compound & symmetry & theory & energy separation ΔE to the next valence band [eV] \\
\hline
calcium dysprosium copper selenide (CaDyCuSe₃) & Cmcm, orthorhombic & DFT (r2SCAN) & 0.00 \\
lithium yttrium selenide (LiYSe₂) & R3̄m, rhombohedral & DFT (r2SCAN) & 0.04 \\
ordered Cs₀.₈₇₅Na₀.₁₂₅Si & Pa3̄, cubic & DFT (r2SCAN) & 0.00 \\
Tl₃IBr₂ & Immm, orthorhombic & r2SCAN+rVV10 & 0.59 \\